Relaxed structures from a DFT study of Mo on Al's site in Ga3AlAs4 (P-43m)

They can include metastable forms and reference structures, such as a clean host or a free molecule. Learned potentials proposed many of the starting structures, and made any amorphous part.

A periodic cell (Al5As24Ga18Mo, charge -2, net moment 5 μB), relaxed in DD-RSH-CAM with forces of up to 0.11 eV/Å left:
48
Lattice="-5.6712 -5.6712 5.6712 -5.6712 5.6712 5.6712 -5.6712 0 -11.3425" pbc="T T T"
As -7.071 1.368 -7.133
Al -5.657 -0.001 -5.719
Ga -8.501 2.798 -5.736
Ga -8.516 -2.839 -5.642
As -7.064 -1.379 -4.278
As -9.942 1.415 -4.274
As -9.89 -4.222 -4.22
Ga -11.315 -2.84 -2.85
Ga -8.525 0.005 -2.855
Ga -2.845 0.032 -2.852
Ga -5.694 -2.822 -2.827
Ga -14.175 -0.063 -2.835
Ga -11.398 2.797 -2.825
As -7.088 -4.251 -1.38
As -9.957 -1.376 -1.398
As -4.243 -1.432 -1.429
As -12.781 1.37 -1.378
As -7.085 1.423 -1.445
As -9.926 4.235 -1.441
Al -5.667 -0.005 -0.055
Ga -8.516 -2.796 -0.009
Al -11.369 -0.006 0.039
Ga -8.518 2.826 -0.01
As -9.944 -4.25 1.364
As -12.79 -1.435 1.41
As -7.076 -1.375 1.382
As -9.949 1.423 1.427
As -4.252 1.371 1.36
As -7.106 4.232 1.421
Ga -11.34 -2.823 2.809
Ga -5.715 -2.839 2.832
Ga -2.86 -0.06 2.818
Ga -14.184 0.033 2.83
Ga -8.51 0.006 2.837
Ga -5.633 2.799 2.808
As -7.136 -4.225 4.199
As -4.215 4.18 4.192
As -9.968 -1.382 4.261
As -4.283 -1.435 4.27
As -7.091 1.416 4.256
Ga -8.513 -2.841 5.621
Al -11.376 -0.003 5.702
Al -5.682 -0.02 5.663
Ga -8.538 2.795 5.713
Mo -5.69 5.624 5.675
As -7.077 -1.435 7.056
As -9.962 1.366 7.118
As -7.158 4.167 7.14

A periodic cell (Al5As24Ga18Mo, charge +3), relaxed in DD-RSH-CAM with forces of up to 0.18 eV/Å left:
48
Lattice="-5.6712 -5.6712 5.6712 -5.6712 5.6712 5.6712 -5.6712 0 -11.3425" pbc="T T T"
Ga -8.537 0.077 -8.473
As -9.914 -1.409 -7.095
As -7.079 1.425 -7.069
Mo -11.345 -5.635 -5.665
Ga -8.462 -2.799 -5.721
Al -5.678 -0.001 -5.643
Ga -8.477 2.813 -5.6
As -9.957 -4.269 -4.275
As -9.925 1.395 -4.262
As -12.69 4.308 -4.303
As -7.084 -1.428 -4.243
As -4.262 1.426 -4.248
Ga -2.89 -0.053 -2.871
Ga -11.396 -2.792 -2.802
Ga -8.494 -0.013 -2.828
Ga -11.246 2.806 -2.794
Ga -5.685 2.822 -2.831
As -7.083 -4.245 -1.428
As -9.904 -1.431 -1.42
As -4.284 -1.402 -1.401
As -12.745 1.422 -1.42
As -7.092 1.41 -1.416
As -9.925 4.284 -1.393
Ga -8.508 -2.864 -0.001
Al -11.31 -0.001 -0.017
Al -5.707 -0.005 0.012
Ga -8.505 2.818 -0.002
As -12.73 -1.398 1.399
As -7.112 -1.433 1.42
As -9.919 1.409 1.411
As -4.277 1.421 1.415
As -7.09 4.286 1.392
Ga -5.621 -2.793 2.799
Ga -8.523 -0.014 2.827
Ga -11.332 2.819 2.823
Ga -5.765 2.808 2.789
Ga -14.13 -0.052 2.866
As -9.935 -1.426 4.243
As -7.059 -4.276 4.283
As -7.086 1.395 4.257
As -4.334 4.316 4.307
Al -11.338 0.003 5.643
Ga -8.537 2.807 5.595
Ga -8.556 -2.798 5.718
Al -5.668 0.004 5.666
As -7.098 -1.401 7.087
As -9.935 1.422 7.075
Ga -8.472 0.074 8.466

A periodic cell (Al5As24Ga18Mo, charge -3), relaxed in DD-RSH-CAM with forces of up to 0.10 eV/Å left:
48
Lattice="-5.6712 -5.6712 5.6712 -5.6712 5.6712 5.6712 -5.6712 0 -11.3425" pbc="T T T"
As -7.054 1.406 -7.117
Al -5.644 0.019 -5.68
Ga -8.487 2.841 -5.736
Ga -8.546 -2.854 -5.616
Mo -11.381 5.459 -5.625
As -9.992 -4.373 -4.364
As -7.086 -1.353 -4.271
As -9.938 1.454 -4.274
Ga -11.271 -2.883 -2.904
Ga -14.132 -0.017 -2.871
Ga -5.691 -2.784 -2.838
Ga -8.521 0.04 -2.844
Ga -2.813 0.043 -2.804
Ga -11.388 2.839 -2.818
As -7.102 -4.234 -1.415
As -15.544 -1.364 -1.448
As -9.952 -1.374 -1.419
As -4.26 -1.412 -1.409
As -12.778 1.413 -1.387
As -7.071 1.439 -1.432
As -9.918 4.266 -1.429
Ga -8.502 -2.757 -0.01
Al -11.354 0.012 0.014
Al -5.667 0.017 -0.016
Ga -8.509 2.854 -0.003
As -9.899 -4.23 1.4
As -12.753 -1.419 1.411
As -7.063 -1.372 1.408
As -9.943 1.435 1.425
As -4.25 1.427 1.387
As -7.102 4.265 1.423
As -1.529 -1.434 1.5
Ga -11.317 -2.792 2.829
Ga -14.194 0.036 2.797
Ga -8.493 0.038 2.834
Ga -5.619 2.864 2.834
Ga -5.73 -2.874 2.888
Ga -2.89 0.009 2.87
As -6.991 -4.375 4.343
As -9.918 -1.366 4.266
As -4.286 -1.436 4.288
As -7.076 1.451 4.268
Ga -8.453 -2.87 5.602
Al -11.367 0.011 5.676
Al -5.673 -0.011 5.671
Ga -8.548 2.816 5.715
As -7.05 -1.448 7.046
As -9.963 1.392 7.12

A periodic cell (Al5As24Ga18Mo, charge -1, net moment 2 μB), relaxed in DD-RSH-CAM:
48
Lattice="-5.6712 -5.6712 5.6712 -5.6712 5.6712 5.6712 -5.6712 0 -11.3425" pbc="T T T"
As -7.059 1.41 -7.102
Ga -8.507 -2.833 -5.664
Al -5.651 0.013 -5.681
Ga -8.495 2.84 -5.717
Mo -11.365 5.556 -5.642
As -9.931 -4.287 -4.308
As -7.079 -1.384 -4.272
As -9.931 1.441 -4.27
Ga -11.31 -2.853 -2.873
Ga -14.131 0.002 -2.881
Ga -5.681 -2.815 -2.841
Ga -8.515 0.019 -2.848
Ga -2.829 0.008 -2.821
Ga -11.373 2.84 -2.834
As -15.531 -1.366 -1.462
As -7.095 -4.246 -1.42
As -9.935 -1.399 -1.42
As -4.26 -1.418 -1.411
As -12.755 1.405 -1.402
As -7.082 1.425 -1.422
As -9.925 4.258 -1.426
Ga -8.505 -2.81 -0.004
Al -11.345 0.002 0.009
Al -5.671 0.008 -0.008
Ga -8.509 2.844 -0.004
As -9.914 -4.244 1.414
As -12.755 -1.423 1.411
As -7.077 -1.398 1.413
As -9.933 1.424 1.419
As -4.261 1.417 1.403
As -7.094 4.255 1.42
As -1.523 -1.417 1.494
Ga -11.331 -2.819 2.836
Ga -14.183 0.007 2.816
Ga -8.499 0.018 2.842
Ga -5.636 2.858 2.842
Ga -5.694 -2.849 2.86
Ga -2.889 0.012 2.881
As -7.061 -4.293 4.291
As -9.929 -1.39 4.267
As -4.285 -1.415 4.285
As -7.08 1.44 4.262
Ga -8.495 -2.843 5.649
Al -11.364 0.004 5.676
Al -5.675 0.009 5.672
Ga -8.534 2.822 5.702
As -7.06 -1.42 7.056
As -9.958 1.397 7.099

A periodic cell (Al5As24Ga18Mo, charge -1, net moment 4 μB), relaxed in DD-RSH-CAM with forces of up to 0.13 eV/Å left:
48
Lattice="-5.6712 -5.6712 5.6712 -5.6712 5.6712 5.6712 -5.6712 0 -11.3425" pbc="T T T"
As -7.18 -1.407 -9.82
As -7.102 1.409 -7.098
Ga -8.51 -2.872 -5.652
Al -5.683 0.004 -5.707
Ga -8.503 2.868 -5.703
As -7.085 -1.401 -4.277
As -9.937 1.453 -4.27
As -9.85 -4.304 -4.191
Ga -11.313 -2.874 -2.852
Ga -14.102 -0.016 -2.892
Ga -8.518 0.018 -2.862
Ga -2.889 0.017 -2.9
Ga -5.682 -2.818 -2.829
Ga -11.37 2.853 -2.823
As -15.515 -1.373 -1.491
As -7.05 -4.237 -1.362
As -9.936 -1.395 -1.426
As -4.256 -1.401 -1.424
As -12.739 1.392 -1.401
As -7.085 1.425 -1.436
As -9.917 4.254 -1.412
Ga -8.506 -2.801 -0.004
Al -11.34 -0.005 0.021
Al -5.677 0.01 -0.02
Ga -8.507 2.83 -0.001
As -9.965 -4.236 1.355
As -12.754 -1.413 1.428
As -7.08 -1.385 1.413
As -9.932 1.423 1.43
As -4.27 1.406 1.404
As -7.095 4.254 1.411
Ga -5.701 -2.859 2.834
Ga -11.329 -2.823 2.829
Ga -5.642 2.868 2.835
Ga -14.124 0.011 2.892
Ga -8.496 0.023 2.856
Ga -2.914 -0.014 2.893
As -7.162 -4.281 4.165
As -4.303 -1.451 4.301
As -9.93 -1.396 4.271
As -7.077 1.456 4.269
Ga -8.502 -2.865 5.638
Al -11.334 0.005 5.703
Al -5.673 0.01 5.672
Ga -8.516 2.864 5.704
Mo -5.696 5.634 5.678
As -7.042 -1.451 7.039
As -9.916 1.405 7.099

A periodic cell (Al5As24Ga18Mo, charge -2, net moment 3 μB), relaxed in DD-RSH-CAM:
48
Lattice="-5.6712 -5.6712 5.6712 -5.6712 5.6712 5.6712 -5.6712 0 -11.3425" pbc="T T T"
As -7.102 1.392 -7.123
Al -5.692 0.001 -5.718
Ga -8.525 2.847 -5.735
Ga -8.529 -2.884 -5.644
As -7.089 -1.401 -4.282
As -9.946 1.425 -4.281
As -9.872 -4.352 -4.227
Ga -11.301 -2.893 -2.876
Ga -14.137 -0.05 -2.87
Ga -8.527 0.009 -2.864
Ga -2.892 -0.01 -2.904
Ga -5.69 -2.822 -2.837
Ga -11.395 2.828 -2.842
As -7.065 -4.242 -1.373
As -9.947 -1.402 -1.425
As -4.259 -1.427 -1.423
As -12.763 1.378 -1.403
As -7.093 1.416 -1.436
As -9.937 4.235 -1.423
Ga -8.515 -2.804 -0.01
Al -11.357 -0.013 0.013
Al -5.676 0.001 -0.026
Mo -0.047 0.004 -0.002
Ga -8.516 2.827 -0.008
As -9.97 -4.243 1.354
As -12.77 -1.436 1.412
As -7.087 -1.39 1.401
As -9.945 1.417 1.419
As -4.267 1.394 1.391
As -7.092 4.232 1.41
As -1.472 -1.399 1.467
Ga -5.713 -2.874 2.835
Ga -11.342 -2.828 2.822
Ga -8.506 0.014 2.844
Ga -5.626 2.848 2.848
Ga -14.139 -0.01 2.879
Ga -2.896 -0.042 2.856
As -7.158 -4.315 4.166
As -4.297 -1.457 4.283
As -9.944 -1.398 4.262
As -7.084 1.425 4.262
Ga -8.5 -2.876 5.618
Al -11.346 0 5.7
Al -5.683 -0.022 5.665
Ga -8.511 2.837 5.712
As -7.062 -1.462 7.046
As -9.928 1.384 7.103
As -9.907 -1.349 9.903

A periodic cell (Al5As24Ga18Mo, charge -2, net moment 5 μB), relaxed in DD-RSH-CAM:
48
Lattice="-5.6712 -5.6712 5.6712 -5.6712 5.6712 5.6712 -5.6712 0 -11.3425" pbc="T T T"
As -7.073 1.364 -7.132
Al -5.66 -0.001 -5.713
Ga -8.506 2.797 -5.738
Ga -8.521 -2.844 -5.641
As -7.064 -1.386 -4.277
As -9.941 1.412 -4.272
As -9.879 -4.223 -4.204
Ga -8.523 0.001 -2.856
Ga -2.852 0.024 -2.866
Ga -11.316 -2.846 -2.849
Ga -5.682 -2.818 -2.829
Ga -14.178 -0.07 -2.831
Ga -11.404 2.791 -2.829
As -7.081 -4.243 -1.383
As -9.955 -1.377 -1.398
As -4.238 -1.43 -1.422
As -12.784 1.368 -1.376
As -7.09 1.423 -1.442
As -9.938 4.229 -1.442
Al -5.671 -0.003 -0.053
Ga -8.516 -2.794 -0.009
Al -11.365 -0.004 0.036
Mo -0.027 0.003 -0.001
Ga -8.517 2.832 -0.01
As -9.951 -4.242 1.368
As -12.795 -1.431 1.403
As -7.079 -1.375 1.381
As -9.942 1.423 1.423
As -4.251 1.369 1.361
As -7.094 4.227 1.424
Ga -11.352 -2.818 2.81
Ga -5.712 -2.841 2.826
Ga -2.857 -0.069 2.814
Ga -14.177 0.024 2.845
Ga -8.51 0.003 2.839
Ga -5.625 2.797 2.816
As -7.153 -4.217 4.179
As -4.23 4.19 4.212
As -9.968 -1.388 4.259
As -4.286 -1.438 4.268
As -7.09 1.412 4.256
Ga -8.511 -2.844 5.623
Al -11.374 -0.004 5.696
Al -5.681 -0.022 5.665
Ga -8.529 2.795 5.716
As -7.075 -1.439 7.059
As -9.96 1.362 7.114
As -7.141 4.177 7.125

A periodic cell (Al5As24Ga18Mo, net moment 3 μB), relaxed in DD-RSH-CAM:
48
Lattice="-5.6712 -5.6712 5.6712 -5.6712 5.6712 5.6712 -5.6712 0 -11.3425" pbc="T T T"
As -7.071 1.41 -7.091
Ga -8.494 -2.833 -5.683
Al -5.658 0.006 -5.674
Ga -8.478 2.844 -5.685
Mo -11.349 5.524 -5.662
As -9.927 -4.274 -4.298
As -7.084 -1.402 -4.269
As -9.932 1.448 -4.27
Ga -11.333 -2.852 -2.859
Ga -14.1 0.024 -2.908
Ga -8.514 0.015 -2.853
Ga -5.678 -2.829 -2.843
Ga -2.842 0.003 -2.83
Ga -11.347 2.862 -2.836
As -15.477 -1.388 -1.507
As -7.092 -4.248 -1.419
As -9.927 -1.411 -1.429
As -4.273 -1.408 -1.417
As -12.74 1.419 -1.419
As -7.085 1.415 -1.421
As -9.916 4.266 -1.416
Ga -8.506 -2.822 -0.003
Al -11.334 0.001 -0.004
Al -5.681 0.003 0.003
Ga -8.508 2.833 -0.003
As -9.921 -4.248 1.414
As -12.742 -1.41 1.415
As -7.086 -1.413 1.426
As -9.928 1.414 1.417
As -4.277 1.423 1.418
As -7.1 4.265 1.412
As -1.552 -1.403 1.515
Ga -11.335 -2.83 2.838
Ga -14.172 0.002 2.825
Ga -8.5 0.013 2.849
Ga -5.67 2.867 2.835
Ga -5.679 -2.852 2.855
Ga -2.918 0.026 2.908
As -7.082 -4.277 4.292
As -9.93 -1.403 4.266
As -4.295 -1.423 4.293
As -7.083 1.448 4.267
Ga -8.517 -2.836 5.677
Al -11.358 0.004 5.672
Al -5.674 0.019 5.671
Ga -8.542 2.84 5.68
As -7.051 -1.424 7.049
As -9.946 1.406 7.091

A periodic cell (Al5As24Ga18Mo, net moment 3 μB), relaxed in HSE06 with forces of up to 0.10 eV/Å left:
48
Lattice="-5.6712 -5.6712 5.6712 -5.6712 5.6712 5.6712 -5.6712 0 -11.3425" pbc="T T T"
As -7.075 1.414 -7.094
Ga -8.494 -2.833 -5.683
Al -5.657 0.005 -5.675
Ga -8.478 2.845 -5.684
As -9.924 -4.27 -4.294
As -7.088 -1.406 -4.264
As -9.929 1.452 -4.267
Ga -11.333 -2.853 -2.859
Ga -14.1 0.025 -2.908
Ga -8.514 0.016 -2.853
Ga -5.678 -2.829 -2.843
Ga -2.842 0.004 -2.83
Ga -11.347 2.862 -2.835
As -15.472 -1.393 -1.512
As -7.097 -4.244 -1.422
As -9.923 -1.416 -1.435
As -4.268 -1.413 -1.423
As -12.744 1.423 -1.423
As -7.09 1.419 -1.424
As -9.912 4.262 -1.421
Ga -8.506 -2.822 -0.003
Al -11.334 0 -0.005
Al -5.681 0.002 0.003
Ga -8.508 2.834 -0.003
As -9.917 -4.244 1.417
As -12.746 -1.414 1.42
As -7.09 -1.417 1.431
As -9.924 1.418 1.421
As -4.273 1.427 1.422
As -7.105 4.261 1.416
As -1.556 -1.407 1.52
Ga -11.335 -2.83 2.839
Ga -14.172 0.003 2.825
Ga -8.5 0.015 2.849
Ga -5.67 2.867 2.835
Ga -5.679 -2.852 2.855
Ga -2.918 0.027 2.908
As -7.086 -4.273 4.289
As -9.925 -1.407 4.261
As -4.29 -1.428 4.288
As -7.088 1.452 4.264
Ga -8.517 -2.835 5.677
Al -11.358 0.003 5.671
Al -5.673 0.017 5.671
Ga -8.542 2.84 5.681
Mo -5.678 5.523 5.679
As -7.055 -1.428 7.054
As -9.942 1.41 7.094

A periodic cell (Al5As24Ga18Mo, charge -1, net moment 4 μB), relaxed in HSE06:
48
Lattice="-5.6712 -5.6712 5.6712 -5.6712 5.6712 5.6712 -5.6712 0 -11.3425" pbc="T T T"
As -7.159 -1.396 -9.844
As -7.109 1.411 -7.105
Al -5.694 0.008 -5.698
Ga -8.502 2.871 -5.7
Ga -8.514 -2.874 -5.644
As -7.091 -1.406 -4.263
As -9.943 1.456 -4.276
As -9.852 -4.305 -4.183
Ga -14.113 -0.025 -2.884
Ga -8.522 0.026 -2.865
Ga -2.889 0.008 -2.901
Ga -11.312 -2.872 -2.848
Ga -5.672 -2.822 -2.833
Ga -11.369 2.858 -2.825
As -15.53 -1.377 -1.48
As -7.051 -4.233 -1.371
As -9.925 -1.397 -1.427
As -4.26 -1.401 -1.423
As -12.753 1.402 -1.412
As -7.087 1.416 -1.428
As -9.923 4.259 -1.406
Ga -8.507 -2.807 -0.002
Al -11.339 0.003 0.006
Al -5.674 0.011 -0.006
Mo -0.016 -0.005 0.002
Ga -8.508 2.83 -0.003
As -9.964 -4.234 1.368
As -12.75 -1.404 1.424
As -7.088 -1.393 1.418
As -9.925 1.417 1.425
As -4.259 1.412 1.416
As -7.095 4.256 1.404
Ga -5.699 -2.865 2.835
Ga -11.341 -2.824 2.83
Ga -5.646 2.869 2.832
Ga -14.123 0.005 2.897
Ga -8.49 0.028 2.858
Ga -2.905 -0.026 2.884
As -7.161 -4.288 4.167
As -4.297 -1.459 4.295
As -9.926 -1.402 4.258
As -7.072 1.457 4.275
Ga -8.502 -2.868 5.635
Al -11.327 0.006 5.695
Al -5.675 -0.003 5.673
Ga -8.512 2.869 5.702
As -7.052 -1.46 7.047
As -9.909 1.408 7.099

A periodic cell (Al5As24Ga18Mo, net moment 3 μB), relaxed in DD-RSH-CAM:
48
Lattice="-5.6712 -5.6712 5.6712 -5.6712 5.6712 5.6712 -5.6712 0 -11.3425" pbc="T T T"
Mo -5.679 -0.002 -11.176
As -7.07 1.414 -7.121
Ga -8.41 -2.737 -5.708
Al -5.634 0.041 -5.687
Ga -8.504 2.829 -5.696
As -9.791 -4.143 -4.292
As -7.023 -1.348 -4.257
As -9.923 1.416 -4.27
Ga -11.321 -2.822 -2.861
Ga -11.353 2.829 -2.859
Ga -5.665 -2.829 -2.848
Ga -14.179 -0.001 -2.82
Ga -8.499 0.012 -2.843
Ga -2.837 -0.013 -2.824
Ga -5.666 2.827 -2.843
As -9.914 -1.408 -1.417
As -4.275 -1.417 -1.405
As -12.742 1.413 -1.413
As -7.088 1.425 -1.413
As -9.935 4.274 -1.447
Ga -8.486 -2.826 -0.004
Al -11.344 -0.009 -0.002
Al -5.676 0.011 0.004
Ga -8.532 2.837 -0.016
As -9.895 -4.243 1.412
As -12.75 -1.431 1.404
As -7.07 -1.414 1.419
As -9.939 1.406 1.402
As -4.27 1.431 1.418
As -7.118 4.239 1.408
Ga -14.156 0.008 2.816
Ga -8.508 -0.007 2.821
Ga -2.865 -0.003 2.827
Ga -5.694 2.848 2.849
Ga -5.667 -2.844 2.852
As -12.749 1.418 4.25
As -7.065 -4.288 4.277
As -9.928 -1.417 4.251
As -4.266 -1.401 4.262
As -7.098 1.4 4.253
Ga -8.602 2.741 5.65
Ga -8.505 -2.835 5.672
Al -11.374 -0.033 5.668
Al -5.682 0.001 5.675
As -7.093 -1.405 7.088
As -9.984 1.353 7.107
As -7.233 4.142 7.078
As -9.954 -1.384 9.95
